[r2SCAN] Ca2InOsO6 in #14: crystal density = 6.53 g/cc, E_compound − E_competing phases = 0 meV atom⁻¹, cohesive energy per atom = 5.42 eV per atom
[r2SCAN+D4] WTeSe in #12: crystal density = 8.95 g/cc, E_compound − E_competing phases = 15 meV atom⁻¹, DOS(EF) = 0.23 per eV per atom
[r2SCAN] TbTh3 in #221: crystal density = 11.06 g/cc, E_compound − E_competing phases = 51 meV atom⁻¹, DOS(EF) = 1.32 per eV per atom
[r2SCAN] B4C in #8: crystal density = 2.54 g/cc, E_compound − E_competing phases = -41 meV atom⁻¹, cohesive energy per atom = 6.58 eV per atom [measured: B4C (R-3m): density = 2.5 g/cm³ (fibre), cohesive energy = 3020 kJ/mol, or 6.26 eV per atom]
[r2SCAN+rVV10] Cd3In2S6 in P3m1: crystal density = 4.70 g/cc, E_compound − E_competing phases = 87 meV atom⁻¹, cohesive energy per atom = 3.24 eV per atom
[r2SCAN] Ho6P5 in #12: crystal density = 7.25 g/cc, E_compound − E_competing phases = 0 meV atom⁻¹, DOS(EF) = 0.22 per eV per atom
[r2SCAN+rVV10] Ag2CdSnTe3S in Cm: crystal density = 5.83 g/cc, E_compound − E_competing phases = 53 meV atom⁻¹, cohesive energy per atom = 2.98 eV per atom
[r2SCAN] BaZnP2O7 in P-1: crystal density = 4.34 g/cc, E_compound − E_competing phases = -22 meV atom⁻¹, cohesive energy per atom = 5.37 eV per atom
[r2SCAN] Bi2O2Te in #139: crystal density = 9.43 g/cc, E_compound − E_competing phases = -7 meV atom⁻¹, cohesive energy per atom = 3.46 eV per atom
[r2SCAN] CrMn6SnN2 in #123: crystal density = 6.66 g/cc, E_compound − E_competing phases = 37 meV atom⁻¹, cohesive energy per atom = 3.88 eV per atom, DOS(EF) = 0.43 per eV per atom
[r2SCAN+rVV10] tetragonal AgGaS2: crystal density = 4.73 g/cc, E_compound − E_competing phases = -61 meV atom⁻¹, cohesive energy per atom = 3.71 eV per atom [measured: density = 4.72 g/cm³ (chalcopyrite, X-ray)]
[r2SCAN] Y2NiGa in #11: crystal density = 5.74 g/cc, E_compound − E_competing phases = 28 meV atom⁻¹, cohesive energy per atom = 4.47 eV per atom, DOS(EF) = 0.66 per eV per atom
[r2SCAN+rVV10] Ba2SrIr in #71: crystal density = 5.09 g/cc, E_compound − E_competing phases = 30 meV atom⁻¹, cohesive energy per atom = 3.67 eV per atom, DOS(EF) = 0.67 per eV per atom
[r2SCAN] Ba3Zn6Si4TeO20 in #12: crystal density = 5.03 g/cc, E_compound − E_competing phases = -12 meV atom⁻¹, cohesive energy per atom = 5.18 eV per atom [measured: Ba3Zn6Si4TeO20 (monoclinic): density = 5.025 g/cm³ (X-ray)]
[PBEsol] rocksalt ThN in #225: crystal density = 12.15 g/cc, E_compound − E_competing phases = -124 meV atom⁻¹, DOS(EF) = 0.51 per eV per atom [measured: density = 11.9 g/cm³]
[r2SCANh] Sr3PbZr4(AsO4)8 in C2/m, no spin: crystal density = 4.50 g/cc
[r2SCAN] Mn2Sc2O7 in #227: crystal density = 4.71 g/cc, E_compound − E_competing phases = -25 meV atom⁻¹, cohesive energy per atom = 5.99 eV per atom
[r2SCAN] ErAgW2O8 in C2/m: crystal density = 8.53 g/cc, E_compound − E_competing phases = -33 meV atom⁻¹
[r2SCAN+rVV10] Sc5Sb2Se in #62: crystal density = 5.24 g/cc, E_compound − E_competing phases = 10 meV atom⁻¹, cohesive energy per atom = 4.81 eV per atom, DOS(EF) = 0.67 per eV per atom
[r2SCAN] open-framework Si (Si24) in Cmcm: crystal density = 2.15 g/cc, E_compound − E_competing phases = 110 meV atom⁻¹, cohesive energy per atom = 4.56 eV per atom [measured: density = 2.163 g/cm³ (Si24); Si (diamond, Fd-3m): cohesive energy = 4.66 eV per atom (0 K)]
[r2SCAN] W4Mo in #166: crystal density = 17.41 g/cc, E_compound − E_competing phases = 4 meV atom⁻¹, cohesive energy per atom = 7.50 eV per atom, DOS(EF) = 0.40 per eV per atom
[optB86b-vdW] Rb2HgTe2 in Ibam: crystal density = 5.05 g/cc, E_compound − E_competing phases = -31 meV atom⁻¹
[r2SCAN] Ba4IrO6 in R-3c: crystal density = 7.25 g/cc, E_compound − E_competing phases = -9 meV atom⁻¹, cohesive energy per atom = 5.32 eV per atom
[r2SCAN] AgBi8Ga16S31 in #1: crystal density = 4.64 g/cc, E_compound − E_competing phases = 44 meV atom⁻¹, cohesive energy per atom = 3.48 eV per atom